r2SCAN meta-GGA predicts that S6 Se2 Ta3 V1 [P3m1, no. 156] (remark: doubtful: a missing or small moment may come from starting with too little spin, or none) has a spin polarization around the Fermi energy of 5.59 %. OFR2 predicts that Al2 Fe3 [Fdd2, no. 43] has a spin polarization around the Fermi energy of -35.20 % and a maximum local spin moment of 2.218 Bohr magnetons.